We ran binary-encounter-Bethe (BEB) theory on G0W0 levels//ωB97X-D3(BJ) on gaseous SnF2I (name: difluoroiodotin) (remark: not checked against measurements) and found that its position of the maximum in the electron ionisation cross-section is 72 eV.
We ran r2SCAN ΔSCF on $\mathrm{N_{O}}$-$\mathrm{W_{Hf}}$ in ZrHfO$_4$ (Pc, monoclinic) (polar orthorhombic phase, Hf and Zr in alternate (001) planes, charge +3, on the O site with 2 Hf at 2.04 to 2.13 Å and 1 Zr at 2.17 Å, atom: O with 1 N at 1.47 Å, 1 Hf at 2.20 Å, 1 W at 2.22 Å and 1 Zr at 2.41 Å, 1.5 Å from the defect) (remark: such values missed their lab check) and found that its O 1s core-level shift relative to the same site in the perfect crystal is 3.03 eV, its ΔE$_B$(O 1s) relative to the perfect-crystal O site average is 2.81 eV, its O 1s BE shift due to initial-state effects, relative to the same lattice site in the pristine bulk is 3.18 eV and its core-hole screening component of the oxygen 1s XPS chemical shift vs. the same crystallographic site in the defect-free crystal is -0.15 eV.
We ran DFT-r2SCAN on a missing As atom with added H near the Al$_2$O$_3$-on-Ga-terminated-GaAs(001) interface (distance into GaAs from interface 1: 1.7 Å (upper cation-terminated (001) face of GaAs, Al$_2$O$_3$ overlayer)) (remark: one site in one model; includes a wider rearrangement of the stack; not checked against measurements) and found that its binding energy of H relative to a free H atom (positive if bound), charge state -1 before and after binding is 1.94 eV.
When the reaction CH$_3$CCH$_2$* → CH$_3$C* + CH$_2$* on Al/Cu-terminated θ-CuAl$_2$(101) is calculated with r2SCAN+rVV10//rev-vdW-DF2 (remark: not checked against measurements), the ΔE$_{rxn}$ (species adsorbed separately) is 0.97 eV.
When a Zn atom (with a share of the trapped electrons; neighbours O at 1.93 and 1.97 Å; nearest metal Zn at 2.47 Å; 1.83 Å from the defect) at an O vacancy (charge 0; the missing O was bonded to 5 Zn; nearest metals Zn at 1.7 Å, Zn at 1.8 Å, Zn at 2.0 Å, Zn at 2.1 Å and Zn at 2.5 Å) in a-InZnO (In:Zn = 1:2) is calculated with LAK ΔSCF on r2SCAN geometries (remark: not checked against measurements; a learned potential made the glass; it may ionize in a larger cell), the Zn 2p BE shift vs. mean Zn BE of the defect-free film is 0.08 eV.
When a shorted capacitor of wurtzite Al0.67Sc0.33N (0001) on Pt(111) and under Zr-ended ZrN(111) (8 cation planes thick, ordered alloy with zigzag chains of the rarer cation, fcc Pt and rock-salt ZrN strained to fit the film, abrupt single-domain model, at the bottom electrode) is calculated with TASK on r2SCAN+rVV10 geometries (remark: the same calculation in r2SCAN+rVV10 missed its lab check; includes any change in the interface's bonding), the electron barrier with polarization pointing away from the electrode minus that with it pointing toward the electrode is -0.60 eV.
When an In atom (bonded to 6 O; 3.53 Å from the defect) at an O vacancy holding two H (charge 0; as two H on metals; the missing O was bonded to 4 In; nearest metals In at 2.1 Å, In at 2.2 Å, In at 2.4 Å, In at 2.6 Å and In at 3.8 Å) in amorphous In-Ga-Zn-O (In:Ga:Zn = 3:1:1) is calculated with HSE06 on r2SCAN geometries (remark: such values missed their lab check, which had only other elements; a learned potential made the glass; the structure isn't a minimum in HSE06), the ¹¹⁵In quadrupolar coupling constant C_Q is 266 MHz.
We ran harmonic transition-state theory on optB88-vdW//rev-vdW-DF2 on cleavage of bromine from surface-bound SiBr$_3$, with SiBr$_2$ and Br both staying adsorbed, on Mo$_5$Si$_3$(110) terminated by silicon (remark: the same calculation in rev-vdW-DF2 missed its lab check on barriers; further bonds break past the saddle) and found that its log10(k$_1$/s⁻¹), forward step, T = 200 °C is 11.1, its log10(k$_1$/s⁻¹), forward step, T = 300 °C is 11.4, its log10(k$_1$/s⁻¹), forward step, T = 400 °C is 11.6 and its log₁₀(k_−1/s⁻¹), reverse step, per site with θ = 1 for each reacting adsorbate, T = 300 °C is 2.3.
We ran r2SCAN+rVV10 on a Si dangling-bond defect with one Si-O and two Si-Si back bonds near the interface between the HfO$_2$/SiO$_2$ gate dielectric and Si(001) (model 2) (0.5 Å into the Si from interface 1, the upper (001) face of Si against SiO2, total charge 0, reaction: Si• + H2O → Si-OH + H) (remark: one path at one site in one model; the released atom ends up bonded, not free; not checked against measurements) and found that its forward activation energy is 0.38 eV, its reverse barrier is 2.04 eV and its energy of the final state relative to the initial state is -1.66 eV.
We ran HSE06 on r2SCAN geometries on CdTe (F-43m) with I on 6.25% of the Te sites (9.0×10²⁰ cm⁻³) (periodic array of neutral dopants, at the undoped r2SCAN+rVV10 lattice, no spin-orbit coupling) (remark: not checked against measurements) and found that its electron Fermi energy (E$_F$ − E$_c$) from the unperturbed host band structure at the same carrier concentration is 1.191 eV and its Fermi-level density of states N(E$_F$) for the same number of electrons in rigid host bands is 4.8e+21 per eV per cm³.
We ran transition-state theory on r2SCAN+rVV10 on an isolated Co adatom on Cl-terminated Si(100)-(2×1) (one Cl per dimer atom) (remark: this method missed its lab check on barriers; it lies within the top layers, so is no ordinary adatom; the saddle lies beneath the surface; functionals disagree on its spin) and found that its k$_{hop}$ per path along the easiest direction (T = 25 °C) is 0.047 s⁻¹, its k$_{hop}$ per path along the easiest direction (T = 100 °C) is 30 s⁻¹, its k$_{hop}$ per path along the easiest direction (T = 250 °C) is 48000 s⁻¹ and its k$_{hop}$ per path along the easiest direction (T = 400 °C) is 2.9e+06 s⁻¹.
We ran r2SCAN+rVV10 on the removal of one surface atom as AlF3(g) on AlN(0001) with F:Al(top) = 3:4 after 4.0 HF per nm² have adsorbed (cell area 1.00 nm²) (remark: not checked against measurements; a rebuilt layer, which a real surface needn't reach; an upper bound; the polar slab has an unscreened field) and found that its energy cost of removal at the easiest site found, with any ligands abstracted from the surface is 3.92 eV.
When near-surface O diffusion into the Al-terminated NiAl(100) slab (1.5 O/nm², most stable site at depth ≤ 2.15 Å → most stable site at 2.15–4.3 Å depth) is calculated with BEEF-vdW on rescaled rev-vdW-DF2 geometries (remark: not checked against measurements), the E$_a$ (overall, without ZPE) is 0.52 eV.
We ran LC-ωPBE-D3(BJ)/SMD//B3LYP-D4 on the aqueous scission of the scandium–oxygen bond in ScF$_2$(H$_2$O)-OSc(OH)$_2$(H$_2$O) (a molecular model for Sc$_2$O$_3$) by HF in the presence of H$_3$O⁺ (route starting with metal binding of the new group, in 1 M pre-associated etchant with 3 extra explicit solvent waters) (remark: this method missed its lab check; includes the metal's uptake of water; the metal may hold too few waters; forms with a further bridge, which can be much lower, were left out) and found that its free energy of the pre-reaction complex with respect to the isolated reactants at 25 °C is -156.0 kJ/mol.
We ran LAK on r2SCAN geometries on an O atom (bonded to 3 In and 1 Zn; 2.94 Å from the defect) at interstitial H (charge -1; as H on metal; nearest metals Zn at 1.7 Å, In at 1.9 Å, Zn at 2.2 Å, Zn at 3.3 Å and Zn at 3.3 Å) in amorphous In-Ga-Zn oxide (In:Ga:Zn = 5:1:6) (remark: such values missed their lab check; a learned potential made the glass; usually not the lowest form at this charge) and found that its ¹⁷O quadrupole coupling constant (C_Q) is -1.56 MHz.
When a Zn atom (neighbours O at 1.90, 1.95, 2.04 and 2.10 Å; nearest metal Zn at 3.03 Å) in amorphous In-Ga-Zn-O (In:Ga:Zn = 2:1:2) (quenched structure 5, no defects) is calculated with LAK ΔSCF on r2SCAN geometries (remark: not checked against measurements; a learned potential made the glass), the Zn 2p BE shift vs. mean Zn BE of the defect-free film is 0.23 eV.
We ran B3LYP-D4/C-PCM with no outer waters on the uncharged aqueous species [Zr(C$_7$H$_3$NO$_4$)(OH)$_2$(H$_2$O)$_2$] (pentagonal bipyramidal, singlet, ligand bound by 2 carboxyl O and 1 ring N; ligand, in any protonation state: dipicolinate) and found that its min. Zr–O bond length (ligand carboxyl O) is 2.199 angstrom, its maximum bond length d(Zr–O) to the ligand's carboxyl oxygen is 2.219 angstrom, its Zr–N(ring) bond length is 2.337 angstrom, its shortest Zr–O(hydroxo) bond distance is 1.976 angstrom, its d$_{max}$(Zr–OH) is 2.033 angstrom and its shortest Zr–O(aqua) bond length is 2.305 angstrom.
We ran ωB97X-D3(BJ) on the gas-phase protolysis Ru(CH3)Cp(CO)2 + HI → Ru(CH3)I(CO)2 + CpH and found that its r_Ru–I (new bond in product 1) is 2.56 angstrom, its Mayer bond order between the newly bonded Ru and I atoms in the first product is 0.96, its Hirshfeld charge of Ru in the first product is 0.36 e, its new H–C bond length in the second product is 1.11 angstrom and its MBO(H–C) for the new bond in the second product is 0.92.
We ran DFT-r2SCAN on a Zn atom (bonded to 5 O; 2.78 Å from the defect) at interstitial H (charge +1; as a hydroxyl; nearest metals In at 2.4 Å, In at 2.6 Å, Zn at 2.8 Å, In at 2.8 Å and In at 2.8 Å) in a-InZnO (In:Zn = 5:1) (remark: such values missed their lab check; a learned potential made the glass; the sign means little, as η is near 1) and found that its ⁶⁷Zn NMR quadrupolar coupling parameter C_Q is 25.7 MHz and its quadrupolar asymmetry is 0.94.
We ran optB88-vdW//rev-vdW-DF2 on cyclo[CCH$_2$CH$_2$CHCCHCH$_2$CH]_ads → cyclo[CCHCH$_2$CHCCHCH$_2$CH]_ads + H_ads at the platinum (111) surface (remark: the same calculation in rev-vdW-DF2 missed its lab check) and found that its transition-state energy relative to the adsorbed reactant is 0.90 eV.
We ran r2SCAN on r2SCAN+rVV10 geometries on the reaction Zr-O + NH3 → Zr-NH2 + H-O of one molecule with one Zr-O bond in Zr$_2$Al$_2$O$_7$ in the amorphous state (at one representative 2.02 Å Zr–O bond, attacked Zr coordinated by 7 O, leaving O by 1 Al and 2 Zr at 106° and 121° to that bond) (remark: barely checked against measurements; a learned potential made the glass; other bonds change too; probably about 0.2 eV too low, to judge by coupled cluster on molecules; the search is unsure in glasses with a metal; the attacked bond doesn't fully break; includes a lasting rearrangement of the glass) and found that its barrier height ΔE‡ relative to the infinitely separated molecule and glass is 3.62 eV.
We ran HSE06 on r2SCAN geometries on an H atom (neighbours Zn at 1.54 Å (which has 3 O), In at 2.20 Å (5 O); nearest O at 2.34 and 2.42 Å) at an O vacancy with one H 3.6 Å away (charge -1; as H on metal; the missing O was bonded to 1 In, 2 Ga and 1 Zn; the metals nearest to the vacant site are Ga at 1.3 Å, In at 1.7 Å, Zn at 2.7 Å, Ga at 3.1 Å and Zn at 3.3 Å) in amorphous In-Ga-Zn-O (In:Ga:Zn = 2:1:3) (remark: such values missed their lab check, which had only other elements; a learned potential made the glass; metals trap two of the electrons, and in HSE06 such forms are almost never as stable as charge +1) and found that its ²H C_Q is 0.068 MHz and its quadrupolar asymmetry is 0.24.
When a single W adatom on the Cu(111) surface whose outermost layer is one-quarter Sb is calculated with r2SCAN+rVV10 (remark: the adatom is metastable, as it's lower once it enters or rearranges the surface; functionals disagree on its spin; the added element's arrangement is assumed), the energy change on swapping places with a surface atom is -2.518 eV.
When an ordered monolayer of the sulfonic acid C6H6O3S (R-SO3H → RSO3* + ½ H2, R = phenyl) on bare Ir(111) (5.24 molecules per nm², 2 per cell) is calculated with optB88-vdW on rev-vdW-DF2 geometries (remark: this kind of calculation missed its lab check; such changes were mostly too negative; noisy by about 0.05 eV), the overlayer-induced change in work function ΔW is -3.48 eV.
We ran r2SCAN + harmonic transition-state theory on an N dangling bond (backed by two Si) near the interface of Si3N4 on Si(001) (3.0 Å into the amorphous Si3N4 from interface 1, total charge 0, reaction: N-H + H′2 → N-H′ + HH′) (remark: one path at one site in one model; the products have a lower arrangement; only H's modes are counted; no tunnelling; not checked against measurements) and found that its kinetic isotope effect on the reverse rate constant, k$_H$/k$_D$, at 125 °C is 3.0 and its kinetic isotope effect on the reverse rate constant, k$_H$/k$_D$, at 400 °C is 2.6.
We ran rev-vdW-DF2//r2SCAN+rVV10 on the etch step *TiBr3 + HBr(g) → *TiBr3-Br + H (on 1 O), where Br is shared with Ti (HBr splitting its H-Br bond; once the site has reacted with 3 HBr) on adsorbate-free anatase TiO$_2$(001) (cell area 1.28 nm²) (remark: not checked against measurements; a higher saddle may lie on the way; the saddle covers only a later part of the step; the surface is metastable, as it has a lower form) and found that its energy barrier referenced to an intermediate is 1.08 eV and its E$_{TS}$ relative to the separated reactants is 0.17 eV.
When the point defect $\mathrm{P_{Se}}$ in Zn$_4$SeS$_3$ (P$\bar{4}$3m, cubic) (alloy with ordered site occupancies, growth conditions best suited to forming the defect, μ_P − μ_P(elemental) = -0.4 eV, μ_Se − μ_Se(elemental) = -1.5 eV) is calculated with r2SCAN with HSE06 band edges + a polaron self-interaction correction (remark: not checked against measurements), the ΔE$_f$(q = 0) with the Fermi energy at the VBM is 1.20 eV.
We ran DD-PBE0 on HSE06 geometries on vanadium (V, which isn't a vacancy) on Si's site in beta-Si3N4 (P63/m) (charge -2, spin 3/2, about Cs symmetry, nucleus: V with 4 N at 1.98 to 2.00 Å, part of the defect and with the most spin) and found that its Voronoi spin population of the atom is 2.497 electrons.
We ran HSE06-D3(BJ)//r2SCAN+rVV10 on the reaction O-H* + SiH2(NEt2)2 → O-SiH2(NEt2)* + HNEt2 (first ligand exchange) on chlorinated α-Al$_2$O$_3$ (0001) surface with 5.1 terminal Cl and 5.1 bridging OH groups per square nanometre (surface supercell of 1.37 nm²) (remark: r2SCAN+rVV10 missed its lab check on barriers; the path ends above the lowest product, and the step's own rise may be far lower) and found that its energetic span δE, max(E$_j$ − E$_i$) with state j after state i, desorption included is 2.30 eV.
When an O atom (bonded to 2 Ga and 1 Zn at 1.85 to 1.99 Å) in amorphous In-Ga-Zn-O (In:Ga:Zn = 1:3:6) (quenched structure 7, no defects) is calculated with DFT-r2SCAN (remark: such values missed their lab check; a learned potential made the glass), the ¹⁷O quadrupole coupling constant (C_Q) is 5.93 MHz and the quadrupolar asymmetry is 0.27.
We ran r2SCAN ΔSCF on r2SCAN+rVV10 geometries on a C atom (bonded to 3 H and In; C-In 2.19 Å) of intact adsorbed InMe3 on clean monoclinic ZrO$_2$($\bar{1}$11) slab (adsorption density 0.75 nm⁻²) (remark: not checked against measurements) and found that its E$_B$(C 1s) − E$_B$(C 1s, C bonded to 3 H and In in gas-phase InMe3) is -0.83 eV, its initial-state effect on the C 1s CLBE shift, referenced to C bonded to 3 H and In in InMe3 vapor is 0.41 eV and its ΔE$_{FS}$, final-state part of the C 1s CLS referenced to C bound to 3 H and In in gaseous In(CH3)3 is -1.24 eV.
We ran RPBE//rev-vdW-DF2 on an adlayer of CO on Al/Cu-terminated η2-CuAl(001) (axes b < c < a) (1.23 nm² cell) (remark: not checked against measurements) and found that its average binding energy per adsorbate at 0.8 per nm², with negative meaning bound is -0.46 eV, its average binding energy per adsorbate at 4.1 per nm², with negative meaning bound is -0.37 eV, its average binding energy per adsorbate at 5.7 per nm², with negative meaning bound is -0.37 eV, its average binding energy per adsorbate at 8.1 per nm², with negative meaning bound is -0.33 eV, its average binding energy per adsorbate at 9.7 per nm², with negative meaning bound is -0.29 eV and its average binding energy per adsorbate at 12.2 per nm², with negative meaning bound is -0.12 eV.